r²SCAN+rVV10 run on α-cristobalite SiO2(101) with 4.9 single silanols per nm², loss peak (mostly the O-H stretch of weakly hydrogen-bonded OH bonded to Si) in the infrared difference spectrum (after less before, reacting groups only, field normal to the surface, 20 cm-1 line width) of the step O-H* + Hf(OMe)4 → O-Hf(OMe)3* + MeOH, 1.6 nm² cell (remark: not checked against measurements; the product may have lower forms) finished: infrared intensity lost (per cell, as that of one line of the same height) = 50 km/mol